CpH adsorbed on Al/Rh-terminated RhAl(110) by r2SCAN+rVV10//rev-vdW-DF2 (remark: the same calculation in rev-vdW-DF2 missed its lab check) => chemisorption or physisorption energy (negative if bound) -1.94 eV, reaction energy of formation from gaseous CH₄ and gaseous H₂ 4.82 eV
the intermediate in the aqueous cleavage of the Ga-N bond of Ga(OH)2(H2O)-NHGa(OH)2(H2O) (a cluster model of GaN) by acetic acid, 3 further explicit waters, etchant at 1 mol/L, a path on which the metal first binds the new group; at this point: with the bond whole and a new group other than water on the metal by ωB97M-V/SMD//B3LYP-D4 => Ga-N Wiberg bond order (bond to the leaving group) 0.55, intrinsic atomic orbital partial charge on the central gallium atom 1.31 e, leaving N atom charge (IAO) -0.95 e
elementary step CH₃NHC* + * → CH₃NC* + H* on Rh(111) by rev-vdW-DF2 (remark: not checked against measurements) => reaction energy for separately adsorbed reactants and products 0.33 eV
amorphous HfO₂ with 6.7 OH groups/nm², O atom (in C5H9O2; bonded to C, and to Hf of the surface; one of 2 alike) of reacted tBuCOOH (split into C5H9O2 (on Hf) and H (on O)), θ = 0.84 nm⁻² by r2SCAN on r2SCAN+rVV10 geometries (remark: one small patch, and a learned potential made the glass; other products may be lower) => Bader effective charge of oxygen in the ground state -1.25 e, Bader atomic charge q(O) in the core-hole final state, hole charge counted -0.72 e, Bader electrons gained by the adsorbate upon core-hole creation (overestimates the charge transfer) 0.16, CLS_max − CLS_min for O 1s over like atoms (initial state) 0.07 eV
gaseous AlCl2(dmae)⁺, doublet, cation of: dichloro(2-dimethylaminoethoxo)aluminium by ωB97X-D3(BJ) => shortest Al–Cl bond length (central atom to ligand) 2.053 Å, longest Al(center)–Cl(ligand) distance 2.071 Å, Al–O separation 1.920 Å, Al–N separation 1.968 Å, Cl–Al–Cl interatomic angle 129 deg, Cl-Al-N bond angle (min.) 108 deg
Nb–In pair (neutral atoms, isolated), head-on impact, CM-frame energies, lowest electronic state obtained by scalar-relativistic PBE0 (remark: not checked against measurements) => distance of closest approach at 1 eV 2.132 Å, distance of closest approach at 3 eV 2.010 Å, distance of closest approach at 10 eV 1.776 Å, distance of closest approach at 30 eV 1.505 Å, distance of closest approach at 100 eV 1.199 Å, distance of closest approach at 300 eV 0.936 Å
amorphous InGaZnO_x (In/Ga/Zn molar ratio 3/1/2), O atom (bonded to 1 In, 1 Ga and 1 Zn; 2.98 Å from the defect) at an O vacancy (charge 0; the missing O was bonded to 1 In, 1 Ga and 2 Zn; nearest metals Ga at 1.8 Å, Zn at 1.9 Å, Zn at 2.4 Å, In at 2.5 Å and In at 3.4 Å) by DFT (r2SCAN) (remark: not checked against measurements; a learned potential made the glass; with the core hole its sign may differ) => initial-state chemical shift of the O 1s binding energy from its mean in the defect-free film -0.37 eV, initial-state O 1s core-level binding energy shift relative to the same atom in the defect-free structure -0.24 eV
the aqueous equilibrium [Cu(OH)2(H2O)3] ⇌ [Cu(OH)3(H2O)]⁻ + H2O + H⁺ by ωB97M-V/C-PCM//B3LYP-D4 with no outer waters and a literature proton hydration energy (remark: the same calculation in ωB97M-V/SMD missed its lab check) => −log Ka at 25 °C 11.8